Cu17In2 (space group R-3m), Pd_Cu center (14-fold site), site fraction 1/34
functional: DFT (PBEsol)
ΔE_sub: -0.63 eV

Ag2CdGeSe2Te2 (space group Fmm2)
functional: MACE-MPA-0+D3(BJ) (machine-learned potential)
compression modulus: 44 GPa

MgZn5Se4Te2 (space group P31m), (10-10)-oriented surface, film thickness 6.2 Å
functional: HISS
E_vac − E_CBM: 3.13 eV

Zr4OsRu3Fe4Sn4 (space group P-43m)
functional: DFT (PBEsol)
average DOS within approximately ±0.4 eV of the Fermi level: 0.357 states/eV per atom
mixing enthalpy with respect to P-43m ZrRuFeSn and P-43m ZrOsFeSn: 0.720 meV per atom

V6RhGa (space group Pm-3), Fe_Rh center, site fraction 1/4
functional: r2SCAN meta-GGA
lattice constant a: 4.729 Å
average bond length at the dopant site (12 nearest neighbors): 2.591 Å
volumetric strain based on volume per atom: -1.083 %

CaNbIr2Al (space group I-4m2), (100)-oriented surface, film thickness 6.2 Å
functional: r2SCAN meta-GGA
mean NN distance: 2.603 Å
film thickness (nucleus to nucleus): 4.115 Å
closest atom–atom distance: 2.437 Å

IrIn6 (space group P4/mmm), Ge_In center (site 1 of 3), site fraction 1/24
functional: r2SCAN meta-GGA
lattice constant a: 4.722 Å
cell length c: 7.419 Å
average bond length at the dopant site (12 nearest neighbors): 3.239 Å
volumetric strain based on volume per atom: -1.935 %

ordered Sc3Al0.5Ga0.5O (space group Fmmm)
functional: HSE06 hybrid DFT
V/N: 17.0 A^3/atom

Pt6NbAl8 (space group Cm), two dopants in close proximity
functional: HSE06 hybrid DFT
remark: doubtful: it includes the strain energy of another functional's geometry
pair interaction energy E_int (negative values indicate attraction): -0.581 eV

Y6Rh4Zn3Au3 (space group Amm2)
functional: r2SCAN meta-GGA
average DOS within approximately ±0.4 eV of the Fermi level: 0.613 states/eV per atom
mixing enthalpy with respect to P-62m Y3Rh2Au3 and P-62m Y3Rh2Zn3: -12.79 meV per atom

Ni3AsS (space group Pmc21)
functional: DFT (PBEsol)
theoretical band gap Eg: 0.00 eV

Ti4VFe5 (space group P4/mmm), (110)-oriented surface, film thickness 8.2 Å
functional: PET-OMat-S (machine-learned potential)
γ_surf: 2.39 J/m^2

Ca4MgTe3S2 (space group Imm2)
functional: SCAN
remark: doubtful: it includes the strain energy of another functional's geometry
formation energy per atom: -1.83 eV per atom

Ba2RuO2Se2 (space group C2/m), (010)-oriented surface, film thickness 6.0 Å
functional: r²SCAN+D3(BJ)-ATM
largest on-site spin moment: 1.316 μ_B

Sn3Ge3Se5Te (space group P3m1)
functional: DFT (PBEsol)
lattice constant a: 4.087 Å
cell length c: 20.45 Å

PuOs2Si2 (space group I4/mmm), (100)-oriented surface, film thickness 4.1 Å
functional: PBEsol+SOC
theoretical band gap Eg: 0.00 eV